DFT results

With rev-vdW-DF2//r2SCAN+rVV10, we obtain for MoCl5 adsorbed on a full inhibitor layer of trimethoxy(phenyl)silane (bound by SiPh(OMe)3 → SiC9H13O3* + ½ H2; 1.3 per nm²), less one molecule per cell, on pristine W(110) (1.48 nm² supercell) (remark: not checked against measurements) an energy change on adsorption of the intact molecule (negative if bound) of -6.26 eV.
With optB88-vdW//r2SCAN+rVV10, we obtain for bis(ethylcyclopentadienyl)ruthenium adsorbed on a full inhibitor layer of dichlorodimethylsilane (bound by SiMe2Cl2 + H* → SiC2H6Cl* + HCl; 2.6 per nm²), less one molecule per cell, on amorphous Si3N4 with 4.3 NH2 and 4.3 NH per nm² (1.16 nm² cell) (remark: not checked against measurements; one patch of a glass that a learned potential made; the slab has a lower form) an energy change on adsorption of the intact molecule (negative if bound) of -1.14 eV.
With rev-vdW-DF2//r2SCAN+rVV10, we obtain for MoF6 adsorbed on a full inhibitor layer of 3-hexyne (bound by hexyne → C6H9* + ½ H2; 2.8 per nm²), less one molecule per cell, on bare TiN(100) (1.78 nm² cell) (remark: not checked against measurements; its electronic state is in doubt) an energy change on adsorption of the intact molecule (negative if bound) of -4.00 eV.
Calculations on tetrakis(ethylmethylamido)hafnium adsorbed on a full inhibitor layer of bis(dimethylamino)dimethylsilane (bound by SiMe2(NMe2)2 + H* → SiC4H12N* + C2H7N; 2.1 per nm²) on a-SiO2 (4.1 OH/nm²) (1.45 nm² supercell) with ωB97M-V//r2SCAN+rVV10 (remark: not checked against measurements; one patch of a glass that a learned potential made; the slab has a lower form) yield an energy change on adsorption of the intact molecule (negative if bound) of -0.89 eV.
Calculations on MoO2Br2 adsorbed on a full inhibitor layer of acetylacetone (enol) (bound by Hacac + OH* → C5H7O2* + H2O; 3.6 per nm²), less one molecule per cell, on a-Al2O3 (7.2 OH/nm²) (1.11 nm² supercell) with ωB97M-V//r2SCAN+rVV10 (remark: not checked against measurements; one patch of a glass that a learned potential made; the slab has a lower form) yield an energy change on adsorption of the intact molecule (negative if bound) of -1.25 eV.
With ωB97M-V//r2SCAN+rVV10, we obtain for bis(cyclopentadienyl)dimethylhafnium adsorbed on a full inhibitor layer of acetic acid (bound by AcOH + OH* → C2H3O2* + H2O; 6.7 per nm²), less one molecule per cell, on a-HfO2 (6.7 OH/nm²) (1.19 nm² supercell) (remark: not checked against measurements; one patch of a glass that a learned potential made) an energy change on adsorption of the intact molecule (negative if bound) of -0.86 eV.
With r2SCAN+rVV10, we obtain for bis(ethylcyclopentadienyl)ruthenium adsorbed on a full inhibitor layer of iodoethane (bound by EtI → C2H4* + I* + ½ H2; 2.5 per nm²), less one molecule per cell, on pristine Ru(0001) (1.57 nm² supercell) (remark: not checked against measurements) an energy change on adsorption of the intact molecule (negative if bound) of -1.35 eV.
With rev-vdW-DF2//r2SCAN+rVV10, we obtain for ethanol adsorbed on wz-CoO(0001) with 5.7 bridging OH nm⁻², as a model of the native oxide on cobalt (1.40 nm² supercell) (remark: not checked against measurements; includes a rearrangement of the surface; this method nearly closes the oxide's gap) an energy change on adsorption of the intact molecule (negative if bound) of -1.08 eV.
Calculations on tricarbonyl(2,3-dimethylbutadiene)ruthenium adsorbed on a full inhibitor layer of aniline (bound by aniline → C6H6N* + ½ H2; 5.4 per nm²) on pristine Cu(111) (1.48 nm² supercell) with r2SCAN+rVV10 (remark: not checked against measurements) yield an energy change on adsorption of the intact molecule (negative if bound) of -0.48 eV.
Calculations on MoO2Br2 adsorbed on a full inhibitor layer of aniline (bound by aniline → C6H6N* + ½ H2; 2.6 per nm²) on pristine Mo(110) (1.54 nm² supercell) with rev-vdW-DF2//r2SCAN+rVV10 (remark: not checked against measurements; the adsorbed precursor has a lower state, perhaps behind a barrier; the inhibitors move aside, over an unknown barrier) yield an energy change on adsorption of the intact molecule (negative if bound) of -0.91 eV.
With rev-vdW-DF2//r2SCAN+rVV10, we obtain for bis(2,4-dimethylpentadienyl)ruthenium adsorbed on bare C54-TiSi2(001) (1.57 nm² cell) (remark: not checked against measurements; crowded by its periodic images; includes a rearrangement of the surface; the adsorbed molecule has a nearly broken bond; the slab has a lower form) an energy change on adsorption of the intact molecule (negative if bound) of -3.51 eV.
Calculations on tetrakis(dimethylamido)hafnium adsorbed on a full inhibitor layer of (dimethylamino)trimethylsilane (bound by SiMe3(NMe2) + H* → SiC3H9* + C2H7N; 2.7 per nm²), less one molecule per cell, on a-MoO3 with 4.1 OH/nm² (Mo native oxide model) (1.46 nm² supercell) with optB88-vdW//r2SCAN+rVV10 (remark: not checked against measurements; its electronic state is in doubt; one patch of a glass that a learned potential made) yield an energy change on adsorption of the intact molecule (negative if bound) of -1.72 eV.